Calculated properties

We ran GGA-PBEsol on TaW2C2 (P6_3/mmc, hexagonal) and found that its density is 15.46 g/cm³, its mean distance to the nearest neighbour is 2.125 Å, its lattice constant a is 3.062 Å, its lattice constant c is 15.16 Å and its mean distance from the W site to its 3 nearest neighbours is 2.100 Å.
We ran r²SCAN on BaSr2Hg4 (Immm, orthorhombic) and found that its density is 8.003 g/cm³, its mean distance to the nearest neighbour is 3.172 Å, its lattice constant a is 4.312 Å, its lattice constant b is 5.032 Å, its lattice constant c is 21.32 Å and its mean distance from the Hg site to its first shell of neighbours is 3.024 Å.
When Hg2MgZn3S6 (Pm) is calculated with r²SCAN, the density is 5.092 g/cm³, the mean distance to the nearest neighbour is 2.388 Å, the lattice constant a is 6.850 Å, the lattice constant b is 3.951 Å, the lattice constant c is 10.07 Å and the β of the conventional cell is 103.1 °.
We ran r²SCAN on Fe2Li6CuAg (Cm) and found that its density is 3.618 g/cm³, its mean distance to the nearest neighbour is 2.562 Å, its lattice constant a is 11.04 Å, its lattice constant b is 2.764 Å, its lattice constant c is 9.863 Å and its β of the conventional cell is 97.78 °.
When Zr4SiN5 (R-3m) is calculated with r²SCAN, the density is 6.833 g/cm³, the mean distance to the nearest neighbour is 2.179 Å, the lattice constant a is 3.106 Å, the lattice constant c is 40.41 Å and the mean distance from the Si site to its 6 nearest neighbours is 2.044 Å.
When Sc5GaAs6 (P4/mmm, tetragonal) is calculated with r²SCAN, the density is 5.000 g/cm³, the mean distance to the nearest neighbour is 2.718 Å, the lattice constant a is 3.844 Å, the lattice constant c is 16.73 Å and the mean distance from the As site to its 6 nearest neighbours is 2.741 Å.
We ran r²SCAN on ordered In0.875Al0.125N (Amm2, orthorhombic) and found that its density is 6.585 g/cm³, its mean distance to the nearest neighbour is 2.072 Å, its lattice constant a is 6.966 Å, its lattice constant b is 6.957 Å, its lattice constant c is 9.811 Å and its mean distance from the N site to its 4 nearest neighbours is 2.132 Å.
When Ta2ZrS2Se4 (P3m1) is calculated with r2SCAN+D3(BJ), the density is 6.722 g/cm³, the mean distance to the nearest neighbour is 2.588 Å, the lattice constant a is 3.484 Å, the lattice constant c is 19.58 Å and the mean distance from the Zr site to its 6 nearest neighbours is 2.560 Å.